a Pca2_1 Hf₀.₅Zr₀.₅O₂ (100) slab in vacuum (6 cation layers) (polar axis c, Hf and Zr in alternate planes, 1×2 cell, bare, doped with 1 Y for Hf and 1 interstitial H per 51 Å² cell, dopants in the second cation layer at the face with the lower vacuum level before doping) was studied in PBEsol on r2SCAN+rVV10 geometries (remark: not checked against measurements; includes a move of the H to the surface), where its Y incorporation energy (sources: bixbyite Y₂O₃ and H₂O, sink: monoclinic HfO₂) equals -0.852 eV per Y and its change in the vacuum-level step ΔE_vac due to doping (high-E_vac minus low-E_vac surface, labeled before doping) equals 1.42 eV. a free-standing (-111) film of 6 cation layers cut from monoclinic (P21/c) ZrO2 (bare, doped with 1 Y for Zr and 1 interstitial H per 44 Å² cell, dopants in the middle layers) was studied in LDA on r2SCAN+rVV10 geometries (remark: not checked against measurements), where its Y incorporation energy (sources: bixbyite Y₂O₃ and H₂O, sink: monoclinic ZrO₂) equals -0.243 eV per Y and its magnitude of the doping-induced change in the vacuum-level step equals 0.14 eV.